r2SCAN+SOC predicts that the (110) facet of LaY4Au5 [P4/mmm, No. 123] (5.0 Å thick) has a workfunction of 3.19 eV.
DFT (PBEsol) predicts that the (101) surface of Sr4Zn [I4/m] (11.2 Å film) has a calculated bandgap of 0.00 eV.
hybrid DFT (HSE06) gives Be2SnPbPAs3 [P1, No. 1] an E_mix (ref. Be2Sn2PAs3 and Be2Pb2PAs3, both C2) of 1.300 meV atom⁻¹.
HSEsol predicts that the (001) facet of MnBiSe2Br [Pnma, No. 62] (12.7 Å thick) (remark: not the ground state) has a net spin moment of 1.00 μ_B/atom.
hybrid DFT (HSE06) predicts that Ba3Ti2InO9 [P-3m1, No. 164] has an average DOS within approximately ±0.4 eV of the Fermi level of 0.219 states/eV per atom, a degree of spin polarisation around E_F of -87.20 % and a maximum local spin moment of 0.277 μ_B.
DFT (r2SCAN) gives the (101) facet of Zr4CoPd [P4/mcc, No. 124] (8.3 Å thick) an average nearest-neighbour interatomic distance of 2.612 Å, a film thickness measured between the outermost atomic centers of 6.925 Å and a minimum interatomic distance of 2.472 Å.
DFT-LDA predicts that the (100) surface of CoCuAl [P21/m] (3.8 Å film) has a net spin moment of 0.44 μ_B/atom.
DFT (PBEsol) gives Pb3SrO4 [Cmmm] an elastic Debye temperature θ_D of 279.6 K.
rev-vdW-DF2 predicts that a sheet of Sb2SeTe2 [C2/m] (1 layer) has a conduction band minimum below the vacuum level of 4.64 eV.
PBEsol+D3 predicts that the (100) facet of CsO2Cl [Cmcm, No. 63] (16.2 Å thick) has an ionization energy of 4.41 eV.
MACE-MPA-0 (machine-learned potential) predicts that neutral N in an interstitial position in Ca5Y3S8 [R-3m, No. 166] (32-atom simulation cell, with respect to the elemental phases) has a defect formation energy of 0.83 eV.
N12 gives the (110) facet of Fe8Ir [I4/mmm, No. 139] (12.1 Å thick) a calculated bandgap of 0.00 eV.
HISS+SOC gives the (010) facet of MgCdSe2 [Cm, No. 8] (8.5 Å thick) a calculated lowest direct band-gap energy E_dir of 3.240 eV.
DFT (r2SCAN) predicts that Ga3B15P17O [P31m, No. 157] has an a-axis length of 5.566 Å and a c-axis length of 16.84 Å.
M06 predicts that a substitutional Sr impurity at the Ba site in Li2BaCaP2 [P-3m1, No. 164] (1/4 substitution) has a calculated largest spacing between adjacent energy levels near the Fermi level of 2.205 eV and a calculated HOMO-LUMO gap of 2.205 eV.
DFT (r2SCAN) predicts that HfNb3C2N2 [Cm] has an a-axis length of 12.02 Å, a cell length b of 3.085 Å, a c-axis length of 5.343 Å, a calculated density of 9.455 g cm⁻³, an average nearest-neighbour interatomic distance of 2.210 Å and a lattice parameter β (conventional cell) of 115.5 °.